Calculated properties

| formula | symmetry | system | method | remark | result |
|---|---|---|---|---|---|
| TiSc4Sb5 | - | thin (001)-oriented layer, approximately 14 Å thick, {100} in cubic notation, with zirconium replacing the outermost scandium | PBEsol | - | work function 3.96 eV |
| LiNbO3-type TiMgO3 | - | Br on the O site, 1 out of 24 | DD-RSH-CAM | - | calculated HOMO-LUMO gap 3.709 eV; net spin magnetization integrated over the cell 1 Bohr magnetons; maximum site-projected spin moment 0.877 Bohr magnetons |
| Ca2AsI | R-3m | (11-20) surface, 10.8 Å film | r2SCAN+rVV10 | - | valence band maximum below the vacuum level 3.95 eV |
| ZrPS | P4/nmm | (100) surface, 7.1 Å film | r2SCAN+SOC | - | calculated Eg^dir 0.420 eV |
| Föppl-structure LiO | - | Be on the Li site (site 2 of 2), 1 out of 16 | r2SCAN+D4 | - | energy of substitution -1.15 eV |
| Ni2Pt2CoSi4 | - | thin (11-20)-oriented layer, thickness t ≈ 8 Å | r2SCAN | - | work function 4.97 eV |
| YSc6N7 | Immm | O substituting for N (site 4 of 4), 1 in 14 | HSE06 | - | calculated largest eigenvalue gap in the neighborhood of the Fermi level 0.996 eV; calculated HOMO-LUMO gap 0.000 eV |
| VMo11 | Immm | - | PET-MAD-S 1.6 (machine-learned potential) | - | volume per atom 15.5 Å^3/atom |
| (11-20)-oriented Zn4BeS3Te2 surface | R3m | 7.9-Å-thick slab | HSE06 | - | mean nearest-neighbour (NN) spacing 2.322 Å; film thickness measured between the outermost atomic centers 7.216 Å; minimum interatomic distance 2.056 Å |
| Ba2NbSnO6 | Fm-3m | - | TASK | - | reflectivity R(λ = 589 nm) 5.632 %; optical constant n at 589 nm 1.621; k (589 nm) 0.031; optical constant n at 193 nm 1.636; k (193 nm) 1.453 |
| P | - | substitutional O in a sheet, 1 out of 48 | EV93 | doubtful | work function 4.47 eV |
| HgBaAsF | P4/nmm | - | r2SCAN | - | calculated band gap 0.00 eV |